Simulation summary

ordered K0.5Na0.5Sr2Ti2TaN6 (space group P4/nmm, no. 129) by DFT-r2SCAN -> heat of formation -1.40 eV atom⁻¹
AlNi2La2 (space group Immm, no. 71), (011) facet by RPBE (remark: on (011), nearest to Al and Ni) -> dissociation barrier of adsorbed N2 (RPBE) 0.32 eV, dissociative chemisorption energy of N2 with fragments on neighbouring sites at the RPBE level -1.96 eV
Ca2VO4 (space group Pbam), (011) surface by DFT-r2SCAN -> surface energy per unit area 0.83 J m-2
K2BiPaO6 (space group F-43m), neutral O vacancy, O-rich by DFT-r2SCAN -> formation enthalpy 0.65 eV
SiB31P32 (space group P-43m) by r2SCAN+rVV10 -> magnetization M 0.00 Bohr magnetons per atom
orthorhombic perovskite HfCdO3, H interstitial defect by r2SCAN, against HSE06's band edges -> defect donor level below the conduction band edge 0.02 eV, acceptor energy level EA measured from the top of the valence band 4.03 eV, ionisation energy of the defect's deepest level with respect to the closer band edge 0.02 eV, formation energy of interstitial H⁺ with the Fermi level at the valence band maximum (H2 gas reference) -2.05 eV
LiCa15In31GeO64 (space group R3m) by DFT-r2SCAN -> magnetization M 0.00 Bohr magnetons per atom
Ta4Ir4Sr4Ba3KO24 (space group P-3m1, no. 164) by DFT-r2SCAN -> cell volume per atom 13.3 Å3/atom
Pd3Ni18Ta7 (space group Pmmn, no. 59), (001) facet by RPBE -> RPBE adsorption energy of O -1.70 eV, RPBE adsorption energy of C 2.08 eV, RPBE adsorption energy difference E_ads(C) − E_ads(O) 3.77 eV
W3TiHf2 (space group P63/mmc, no. 194), (21-30) facet by DFT-r2SCAN -> WF 3.74 eV
Ir4Ag3O14 (space group R-3m, no. 166) by DFT-r2SCAN -> incompressibility 167 GPa
CuGa3P2S2 (space group P-4m2) by DFT-HSE06 -> calculated energy gap 1.88 eV
LaCaTe2 (space group P4/mmm, no. 123), face: (0 0 1) by r2SCAN+rVV10 -> weighted surface energy γ̄ (Wulff shape) 0.54 J m-2, flatness of the Wulff polyhedron 1.01, degree of elongation of the equilibrium particle shape 1, formation energy at a particle size of 5 nm -1.684 eV atom⁻¹, contribution of {001} to the surface area of the equilibrium crystal shape (ECS) 33 %
Sc3V2Si3 (space group P63/mcm) by DFT-r2SCAN -> shear elastic modulus 89 GPa, modulus of elasticity in tension 206 GPa
10H-SiC (space group P3m1, no. 156), (11-20) facet by HSE06, as a correction to r2SCAN+rVV10 -> ionisation energy calculated with HSE06 6.29 eV, EA (HSE06) 3.03 eV; vs observed: SiC (6H, P63mc): electron affinity 3.9 eV (298 K); SiC (phase not stated): ionisation energy 6.46 eV (p-type; sum of electron affinity and band gap)
ReMoCsO7 (space group Cc, no. 9) by r2SCAN+U+rVV10 -> heat of formation -1.97 eV atom⁻¹